Computed values

| Formula | Space group | Theory | Remark | Highest zone-center phonon frequency [cm⁻¹] |
|---|---|---|---|---|
| ZnCr2VO6 | P1 | r²SCAN+U | without LO-TO splitting | 680 |